compound	symmetry	system	theory	remark	result
CoSi	#198	nitrogen trapped by the silicon vacancy, N next to 3 Co	PBEsol on rescaled r2SCAN geometries	not checked against measurements	interstitial N–vacancy binding energy without zero-point correction (positive = attractive) 2.00 eV; zero-point-corrected vacancy binding energy E_bind of interstitial N (ZPE from r2SCAN, positive when binding is favorable) 2.04 eV
zinc blende InP	-	defect pair of indium-site magnesium and phosphorus on the indium site, charge +1, atom: In with 4 P at 2.54 to 2.67 Å, 4.1 Å from the defect	r2SCAN ΔSCF	such values missed their lab check, which had only other elements; one k-point can split like atoms by about 0.3 eV	change in indium 3d binding energy from its perfect-crystal value 0.40 eV; initial-state In 3d binding-energy shift with respect to the pristine crystal 0.41 eV; core-hole screening component of the indium 3d XPS chemical shift vs. the defect-free crystal -0.01 eV